Q: What does DFT-LDA give for Ag2InAlO4 (P1)?
A: The formation enthalpy is -1.76 eV/atom.

Q: What does r2SCAN meta-GGA give for KScZr2O6 (P4/mmm, no. 123)?
A: The formation enthalpy is -3.12 eV/atom.

Q: What does DFT (PBEsol) give for Co3Pd (C2/m) (remark: doubtful: it includes the strain energy of another functional's geometry)?
A: The formation enthalpy is 0.10 eV/atom.

Task: estimate the SevenNet-0 (machine-learned potential) result for Hf3ZrO8 (Pmm2).
Answer: formation enthalpy -3.48 eV/atom

Task: estimate the DFT (PBE) result for ScTaO4 (P-4m2) (remark: doubtful: it includes the strain energy of another functional's geometry).
Answer: formation enthalpy -3.02 eV/atom

Task: estimate the r2SCAN meta-GGA result for spinel germanium nitride.
Answer: formation enthalpy -0.06 eV/atom
When Ge3N4 (phase not stated) is measured, the formation enthalpy is -67 kJ/mol, or -0.099 eV/atom (298 K).

Q: What does DFT (PBE) give for Ti2MoRu (P2/m, no. 10)?
A: The formation enthalpy is -0.25 eV/atom.

Task: estimate the DFT (PBEsol) result for GeTeSe4 (Cmmm).
Answer: formation enthalpy 0.14 eV/atom

Q: What does DFT (PBEsol) give for KScTi2O6 (Amm2, no. 38) (remark: doubtful: it includes the strain energy of another functional's geometry)?
A: The formation enthalpy is -2.98 eV/atom.

Task: estimate the DFT (PBE) result for HfNbSiGeO8 (Cm, no. 8).
Answer: formation enthalpy -2.43 eV/atom

Q: What does rev-vdW-DF2 give for CdCoCl4 (C2/m, no. 12)?
A: The formation enthalpy is -0.93 eV/atom.

Task: estimate the DFT (PBEsol) result for GeAl2SnO6 (R3, no. 146) (remark: doubtful: it includes the strain energy of another functional's geometry).
Answer: formation enthalpy -2.16 eV/atom

Q: What does PBE+D3(BJ) give for AsSb3SeTe5 (Cm, no. 8)?
A: The formation enthalpy is -0.07 eV/atom.

Task: estimate the AM05 result for GeSi4C4Sn (P3m1, no. 156) (remark: doubtful: it includes the strain energy of another functional's geometry).
Answer: formation enthalpy 0.28 eV/atom

Q: What does rVV10 give for Hg3Sb2P4 (P-43m) (remark: doubtful: it includes the strain energy of another functional's geometry)?
A: The formation enthalpy is 0.43 eV/atom.

Task: estimate the PET-MAD-S 1.6 (machine-learned potential) result for Ti4AlC2Sb (P-6m2, no. 187).
Answer: formation enthalpy -0.82 eV/atom